Task: estimate the DFT (r2SCAN) result for Ca2Ni4PtAs3 (space group P-4m2, No. 115).
Answer: orbital-resolved DOS at EF for Ca 3d (eV⁻¹ per Ca atom) 0.28, orbital-resolved DOS at EF for Ni 3d (eV⁻¹ per Ni atom) 0.91, orbital-resolved DOS at EF for Pt 5d (eV⁻¹ per Pt atom) 0.73, orbital-resolved DOS at EF for As 4s (eV⁻¹ per As atom) 0.043 and orbital-resolved DOS at EF for As 4p (eV⁻¹ per As atom) 0.47

Q: What does DFT (r2SCAN) give for MgCr2Ir3 (space group P4/mmm, No. 123)?
A: The orbital-resolved DOS at EF for Cr 3d (eV⁻¹ per Cr atom) is 0.74 and the orbital-resolved DOS at EF for Ir 5d (eV⁻¹ per Ir atom) is 0.58.

Q: What does DFT (r2SCAN) give for YCu2Au4 (space group I4/mmm, No. 139)?
A: The orbital-resolved DOS at EF for Y 4d (eV⁻¹ per Y atom) is 1.05, the orbital-resolved DOS at EF for Cu 3d (eV⁻¹ per Cu atom) is 0.17 and the orbital-resolved DOS at EF for Au 5d (eV⁻¹ per Au atom) is 0.070.

Task: estimate the DFT (r2SCAN) result for LaMgZn (space group P-6m2, No. 187).
Answer: orbital-resolved DOS at EF for La 5d (eV⁻¹ per La atom) 1.34, orbital-resolved DOS at EF for La 4f (eV⁻¹ per La atom) 0.14 and orbital-resolved DOS at EF for Zn 3d (eV⁻¹ per Zn atom) 0.009